Calculations on the (100) surface of CsCl-type SnTe with r2SCAN+rVV10 (remark: perhaps lowered by a distortion) yield a specific surface energy of 0.14 J/m2. Calculations on pyrochlore Y2Hf2O7 [Fd-3m] with r2SCAN yield a ΔEf of -3.83 eV per atom. With TASK, we obtain for Ge1 Os2 Si2 [No. 60] a computed band gap Eg of 1.28 eV. With PBEsol, we obtain for the (110) surface of Be1 Cd2 Te4 Zn1 [No. 82] a specific surface energy of 0.33 J/m2. Calculations on N4 Sn2 Zr1 [No. 91] with r2SCAN+rVV10 yield a ΔEf of -0.56 eV per atom. Calculations on Cl6 Mg2 Ru1 [No. 12] with r2SCAN yield a crystallographic density Dx of 2.98 g/cc, an energy relative to competing phases of 39 meV/atom and a cohesive energy (E_coh) of 3.58 eV per atom. Calculations on Cu1 Pd1 Y3 [No. 146] with r2SCAN yield a ΔEf of -0.44 eV per atom. Calculations on O9 Y4 [No. 10] with r2SCAN+rVV10 yield a total magnetic moment per atom of 0.00 μB/atom. Calculations on the (103) surface of Si1 Te2 Yb4 [No. 122] with r2SCAN (remark: may be polar) yield a specific surface energy of 0.70 J/m2. Calculations on Br4 Cd1 Sn1 [No. 12] with r2SCAN+rVV10 yield a bulk modulus B0 of 18 GPa. With r2SCAN, we obtain for Nb1 O6 Pt1 Y1 [No. 33] a V/N of 12.0 Å^3/atom. With r2SCAN, we obtain for La3Ga3Sb2O12 [Ia-3d] a V/N of 14.3 Å^3/atom. Calculations on C1 La2 Si1 [No. 11] with r2SCAN yield a crystallographic density Dx of 5.28 g/cc, an energy relative to competing phases of 159 meV/atom, a cohesive energy (E_coh) of 5.45 eV per atom and a D(EF) of 0.22 per eV per atom. With HSE06, we obtain for In2 S1 Se2 [No. 160] a computed minimum vertical gap between the valence and conduction bands of 1.62 eV and a computed E_gap with SO coupling of 1.45 eV. With r2SCAN, we obtain for Ge6 Si1 Ta10 [No. 162] a crystallographic density Dx of 13.59 g/cc, an energy relative to competing phases of 65 meV/atom, a cohesive energy (E_coh) of 6.65 eV per atom and a D(EF) of 0.50 per eV per atom. Calculations on WMo2GeSi5 [Cmmm] with r2SCAN yield a V/N of 13.7 Å^3/atom. With r2SCAN, we obtain for the (110) surface of Al5 Re3 Sm4 [No. 20] an E_vac − EF of 3.22 eV. Calculations on the neutral O vacancy in Al6 Co2 Mg1 O12 [No. 141] (O-rich) with r2SCAN+U+rVV10 yield a defect formation enthalpy ΔHf of 6.69 eV. Calculations on the (2-1-11) surface of Ca4 Sb3 Y1 [No. 162] with r2SCAN yield a specific surface energy of 0.70 J/m2. Calculations on the (21-31) surface of Al8 La7 O24 Th1 [No. 155] with r2SCAN yield a specific surface energy of 1.57 J/m2. Calculations on Bi2 O1 Se2 [No. 129] with r2SCAN+D4 yield a crystallographic density Dx of 8.20 g/cc and an energy relative to competing phases of 30 meV/atom. With DD-r2SCANH with spin-orbit coupling, we obtain for Be2 Po1 Te1 [No. 33] a computed band gap Eg of 2.35 eV. With r2SCAN, we obtain for N4 Nb2 Zr1 [No. 194] a crystallographic density Dx of 7.22 g/cc, an energy relative to competing phases of 197 meV/atom and a cohesive energy (E_coh) of 6.60 eV per atom. Calculations on H21 Li21 Pd16 [No. 139] with r2SCAN yield a crystallographic density Dx of 5.42 g/cc, an energy relative to competing phases of 6 meV/atom, a cohesive energy (E_coh) of 2.98 eV per atom and a D(EF) of 0.13 per eV per atom. With r2SCAN+rVV10, we obtain for NaBiSe2 [R-3m] a computed minimum vertical gap between the valence and conduction bands of 1.55 eV. With HSE06, we obtain for Ba16 O40 Po1 W7 [No. 8] a V/N of 15.5 Å^3/atom. With r2SCAN, we obtain for pyrite-type ZnO2 a ΔEf of -0.89 eV per atom. In experiments on it, the formation enthalpy is -300 kJ/mol. Calculations on the (001) surface of Nb1 O5 V1 [No. 85] with r2SCAN yield an IE (semilocal DFT) of 8.99 eV and an electron affinity at the semilocal level of 6.75 eV. Calculations on ordered ZnSe0.5S0.5 [No. 115] with r2SCAN yield a ΔEf of -0.91 eV per atom. Calculations on In2 Rb1 Te4 [No. 64] with r2SCAN+rVV10 yield a bulk modulus B0 of 18 GPa. With r2SCAN, we obtain for Fe4 P2 Sc1 [No. 136] a total magnetic moment per atom of 1.42 μB/atom. With r2SCAN, we obtain for Cu1 Mg3 S5 Y1 [No. 58] a total magnetic moment per atom of 0.00 μB/atom.